Computed values

Compound & Case & Functional & Remark & D_0 [eV] \\
\hline
gas-phase dissociation LaH(vinyl)2 → LaH(vinyl) + C2H3 & - & ωB97M-V//ωB97X-D3(BJ) & not checked against measurements & 3.49 \\
the gas-phase dissociation EtCOOH → CH2C(O)OH + CH3 & parent molecule: propionic acid & CCSD(T)//ωB97X-D3(BJ) & not checked against measurements & 3.68 \\
gas-phase dissociation ZrF2(NMe2)2 → ZrF2(NMe2) + NMe2 & - & ωB97M-V//ωB97X-D3(BJ) & not checked against measurements & 3.74 \\
the gas-phase dissociation Ni(CO)2(N2) → Ni(CO)2 + N2 & - & r2SCAN-D4//ωB97X-D3(BJ) & not checked against measurements & 0.88 \\
gas-phase dissociation WO2(NEtMe)2 → WO(NEtMe)2 + O & - & ωB97M-V//ωB97X-D3(BJ) & not checked against measurements & 7.04 \\
gas-phase dissociation YH(OEt)2 → YH(OEt) + OEt & - & B2GP-PLYP-D3(BJ)//ωB97X-D3(BJ) & not checked against measurements; a structure keeps a stray imaginary mode & 4.93 \\
F atom loss from gaseous SnF2I to form SnFI & - & CCSD(T)//ωB97X-D3(BJ) & not checked against measurements & 2.97 \\
H atom loss from gaseous Ir(O)H2 to form Ir(O)H & - & CCSD(T)//ωB97X-D3(BJ) & not checked against measurements; some of this molecule's thresholds have a large triples correction & 2.91 \\
the gas-phase dissociation Ru(EtCp) → Ru + EtCp & - & PBE0-D3(BJ)//ωB97X-D3(BJ) & not checked against measurements; an atom's spin-orbit lowering may be too small & 3.04 \\
Br atom loss from gaseous CBr3 to form CBr2 & - & ωB97M-V//ωB97X-D3(BJ) & not checked against measurements & 2.23 \\
gas-phase dissociation Al(O)Me → AlMe + O & - & ωB97M-V//ωB97X-D3(BJ) & not checked against measurements & 5.13 \\
gas-phase dissociation SiEt3Cl → SiEt2Cl + C2H5 & - & ωB97M-V//ωB97X-D3(BJ) & not checked against measurements & 3.86 \\
gas-phase dissociation GeCl2(NHMe2) → GeCl(NHMe2) + Cl & - & ωB97M-V//ωB97X-D3(BJ) & not checked against measurements & 4.21 \\
gas-phase Se(SiH3)Cl fragmentation yielding SeCl and SiH3 & - & r2SCAN-D4//ωB97X-D3(BJ) & not checked against measurements & 2.85 \\
gas-phase dissociation Ni(NMe2) → Ni + NMe2 & - & CCSD(T)//ωB97X-D3(BJ) & not checked against measurements; spin-contaminated & 2.44 \\
the gas-phase dissociation NbF5(AsH3) → NbF4(AsH3) + F & - & r2SCAN-D4//ωB97X-D3(BJ) & not checked against measurements & 5.56 \\
gas-phase dissociation SiH3(Me-amd) → SiH3 + Me-amd & Me-amd: N,N'-dimethylacetamidinato & PBE0-D3(BJ)//ωB97X-D3(BJ) & not checked against measurements & 3.72 \\
the gas-phase dissociation GeH2(PMe3) → GeH(PMe3) + H & - & r2SCAN-D4//ωB97X-D3(BJ) & not checked against measurements & 2.86 \\
loss of one P atom from P(CF3) to give CF3 in the gas phase & - & CCSD(T)//ωB97X-D3(BJ) & not checked against measurements & 2.54 \\
gas-phase dissociation Ir(Me-amd)(CO) → Ir(CO) + Me-amd & Me-amd: N,N'-dimethylacetamidinato & ωB97M-V//ωB97X-D3(BJ) & not checked against measurements & 3.44 \\
the gas-phase dissociation In(tBu)3 → In(tBu)2 + tBu & - & ωB97M-V//ωB97X-D3(BJ) & not checked against measurements & 2.11 \\
gas-phase HONO fragmentation yielding NO and OH & parent molecule: nitrous acid & B2GP-PLYP-D3(BJ)//ωB97X-D3(BJ) & not checked against measurements & 1.92 \\
gas-phase dissociation Al(C5Me5)Me → Al(C5Me5) + CH3 & - & PBE0-D3(BJ)//ωB97X-D3(BJ) & not checked against measurements & 1.18 \\
gas-phase dissociation SbMe2(iPr) → SbMe2 + iPr & - & ωB97M-V//ωB97X-D3(BJ) & not checked against measurements & 2.23 \\